According to r²SCAN, Ge3Si11 (Cm) has a lattice constant a of 27.70 Å, a lattice constant b of 3.881 Å and a lattice constant c of 5.485 Å.

At the GGA-PBEsol level, a substitutional arsenic impurity at the selenium site (As<sub>Se</sub>) (site 2 of 2) in Cd<sub>4</sub>SSe<sub>2</sub>Te (Pm, #6) (doped with 25% As, biaxially strained by +2.25% in the (010) plane ({11-20} in parent hexagonal indices)) shows a lattice constant a of 7.214 Å, a lattice constant b of 4.137 Å, a lattice constant c of 7.662 Å, a mean distance from the doped site to its 4 nearest neighbours of 2.580 Å and a change in volume per atom of -2.197 %.

According to r²SCAN, a substitutional tungsten impurity at the antimony site (W<sub>Sb</sub>) in rosiaite (lead metaantimonate) (1 out of 12) has a lattice constant a of 5.327 Å, a lattice constant c of 5.381 Å, a mean distance from the doped site to its 6 nearest neighbours of 1.968 Å and a change in volume per atom of -0.170 %.

According to r²SCAN, In<sub>5</sub>Ag<sub>4</sub>Au<sub>3</sub> (Cm, #8) has a lattice constant a of 9.568 Å, a lattice constant b of 5.711 Å, a lattice constant c of 9.525 Å, a density of 10.86 g/cm³, a mean distance to the nearest neighbour of 2.802 Å and a β of the conventional cell of 110.2 °.

According to rev-vdW-DF2, a substitutional copper impurity at the mercury site (Cu<sub>Hg</sub>) in HgPbS<sub>2</sub> (R3m, #160) (1 out of 7) has a lattice constant a of 4.054 Å, a lattice constant c of 22.48 Å, a mean distance from the doped site to its 4 nearest neighbours of 2.316 Å and a change in volume per atom of -1.956 %.

At the GGA-PBE level, B1 magnesium oxide shows a lattice constant a of 4.256 Å, a density of 3.473 g/cm³, a mean distance to the nearest neighbour of 2.128 Å and a shortest distance between two atoms of 2.128 Å. In experiments on it, a = 4.203 Å (rock salt, 298 K) and the density is 3.584 g/cm³ (rock salt, 298 K, X-ray density).

According to r²SCAN, Cu<sub>9</sub>Ni (P-6m2, #187) has a lattice constant a of 2.513 Å and a lattice constant c of 20.77 Å.

According to GGA-PBEsol, a substitutional aluminum impurity at the silicon site (Al<sub>Si</sub>) (site 2 of 2) in coesite (silica) (1 out of 8) has a lattice constant a of 7.301 Å, a lattice constant b of 12.67 Å, a lattice constant c of 7.299 Å, a mean distance from the doped site to its 4 nearest neighbours of 1.739 Å and a change in volume per atom of 4.424 %.